compound, symmetry, system, functional, work function [eV]
Ta4HfSi3 (101) surface, "I4/mcm, #140", 6.8 Å film, DFT (PBEsol), 4.03